## (100) tetragonal NbVO$_{5}$ surface (P4/nmm), 16.9 Å thick
DFT-LDA results
VBM depth below vacuum: 7.70 eV

## V2RhPd2 (I4/mmm), (101) surface, 8.0 Å film
DFT (PBEsol) results
DOS within ~0.2 eV of E$_{F}$: 0.944 states/eV per atom
spin polarisation near the Fermi level: 3.77 %
largest local spin magnetic moment μ$_{spin}$: 0.820 Bohr magnetons

## trigonal ordered Cd$_{0.25}$Hg$_{0.5}$Zn$_{0.25}$S (P3m1)
MACE-MPA-0 (machine-learned potential) results
stiffness matrix element C44: 14.55 GPa
VRH Poisson's ratio: 0.352
isotropic aggregate V$_{P}$: 3.546 km s⁻¹
polycrystalline shear wave velocity: 1.694 km s⁻¹
Debye temperature from elastic constants: 193.7 K

## trigonal Fr$_{3}$TeSe (P3), antimony substituting for selenium ($\mathrm{Sb_{Se}}$), 1 of 6 replaced
SCAN0 results
remark: doubtful
calculated largest energy gap near the Fermi level: 1.714 eV

## hexagonal Mg$_{3}$Rh$_{2}$NiIn$_{3}$ (P-62m), neutral nickel on the rhodium site ($\mathrm{Ni_{Rh}}$), 27 atoms per supercell, pure elements as reference
HSE06 hybrid DFT results
remark: doubtful: it includes the strain energy of another functional's geometry
formation enthalpy: 1.17 eV

## Ga2AlN2P (Imm2), (100) surface, 10.2 Å film
r2SCAN meta-GGA results
calculated bandgap: 2.06 eV

## rhombohedral La$_{8}$Ir$_{3}$PdAu$_{4}$ (R-3m), neutral vacant iridium site ($\mathrm{Va_{Ir}}$), 32 atoms per supercell, pure elements as reference
HSE06 hybrid DFT results
remark: doubtful: it includes the strain energy of another functional's geometry
formation enthalpy: 1.65 eV

## Ta4FeCo (I422), (100) surface, 12.1 Å film
HSE06 hybrid DFT results
remark: doubtful: the k-mesh, or the interpolation on it, may be too coarse
DOS within ~0.2 eV of E$_{F}$: 0.720 states/eV per atom